Computed values

DFT-HSE06 predicts that orthorhombic Pd7 Rh2 [Fmmm] has a calculated band gap of 0.00 eV.
HSE12 gives Ti4Mo3 [Cm] (-2% biaxial strain in the (010) plane) a calculated band gap of 0.00 eV.